{"compound": "PtPbH6", "space_group": "R-3m", "method": "PET-OMat-S (machine-learned potential)", "lowest optical-branch frequency at the BZ center (negative for an imaginary mode) [cm-1]": -201.4}
{"compound": "Li2O", "space_group": "Pnma", "system": "+1.5% uniaxial strain along [001], other dimensions held", "method": "HSE06+BSE", "binding energy E_bind of the lowest momentum-direct exciton [eV]": 0.934, "energy of the first bright exciton [eV]": 6.424, "refractive index n at 589 nm with electron-hole interaction": 1.811, "measured": "unstrained Li2O (cubic, Fm-3m): refractive index 1.644 (at 589 nm, 298 K)"}
{"compound": "C8H18N2S4", "space_group": "#12", "method": "optB88-vdW", "average electron effective mass [m_e]": 1.68}
{"compound": "CaNiBr6", "space_group": "#148", "method": "PET-OMAD-S (machine-learned potential)", "cell volume per atom [Å^3/atom]": 26.2}
{"compound": "Ga5P2AsSb2", "space_group": "#119", "system": "lattice parameters set to In5P2AsSb2 values", "method": "HSE06", "calculated band gap E_g [eV]": 0.00}
{"compound": "C14H24Ge2", "space_group": "#12", "method": "r2SCAN+D3(BJ)", "remark": "doubtful: the cell isn't fully relaxed", "calculated smallest direct gap [eV]": 4.928}
{"compound": "TaW2S6", "space_group": "#8", "system": "-0.8% uniaxial strain parallel to [010]", "method": "rev-vdW-DF2", "cell volume per atom [Å^3/atom]": 18.1}
{"compound": "NbW", "space_group": "P4/nmm", "method": "PBEsol", "remark": "doubtful", "total energy with respect to the Fd-3m-ordered phase [meV per atom]": 21.52}
{"compound": "Au4Ga", "space_group": "#121", "method": "r2SCAN", "cell volume per atom [Å^3/atom]": 18.9}
{"compound": "Hf3Fe4In", "space_group": "#166", "method": "rVV10", "density of states N(E) averaged over approximately E_F ± 0.2 eV [states/eV per atom]": 1.135}
{"compound": "Rb2PdF3I", "space_group": "Amm2", "method": "HSE06", "cell volume per atom [Å^3/atom]": 24.6}
{"compound": "ordered Cd0.75Hg0.25Se", "space_group": "#160", "system": "lattice parameters set to Cd3HgS4 values", "method": "HSE06", "mean NN distance [Å]": 2.553, "mean Se-site bond distance (CN = 4) [Å]": 2.555}
{"compound": "TiTaFeRh", "space_group": "#216", "method": "r2SCAN+rVV10", "net magnetic moment μ [μB/atom]": 0.40}
{"compound": "Sn5S2Se2Te", "space_group": "#160", "method": "PET-OMat-S (machine-learned potential)", "lowest optical-branch frequency at the BZ center (negative for an imaginary mode) [cm-1]": 17.65}
{"compound": "ZrNbSiGe", "space_group": "#47", "system": "biaxially strained by -1% in the (100) plane", "method": "PBEsol", "calculated band gap E_g [eV]": 0.00}
{"compound": "InAl2GaSb3As", "space_group": "#6", "method": "PBEsol+D3(BJ)", "remark": "doubtful: it includes the strain energy of another functional's geometry", "E_f [eV per atom]": -0.05}
{"compound": "KHgS", "space_group": "#12", "method": "PBEsol+D3(BJ)", "calculated smallest direct gap [eV]": 1.146}
{"compound": "Hf6NiGa2", "space_group": "P-62m", "system": "-1% uniaxial strain along [0001]", "method": "r2SCAN", "strain averaged over the two transverse directions [%]": 0.261}
{"compound": "ZnSeO4", "space_group": "#88", "system": "lattice parameters set to ZnMoO4 values", "method": "PBEsol", "harmonic average of the effective mass of holes over crystal directions [m_e]": 2.564}
{"compound": "Si3Ge7", "space_group": "I-4m2", "system": "+0.8% uniaxial strain along [100]", "method": "PET-OMAD-S (machine-learned potential)", "cell volume per atom [Å^3/atom]": 21.9}
{"compound": "TiNb5Ge3", "space_group": "#146", "method": "HSE06", "calculated band gap E_g [eV]": 0.00}
{"compound": "SnSi4O9", "space_group": "#5", "system": "pressure: 3 GPa", "method": "PBEsol", "remark": "doubtful", "average electron effective mass [m_e]": 1.51}
{"compound": "La4SbP2Te", "space_group": "#10", "method": "r2SCAN", "compression modulus [GPa]": 66}
{"compound": "NaZnP", "space_group": "#187", "method": "r2SCAN0+SOC", "calculated band gap E_g [eV]": 1.95}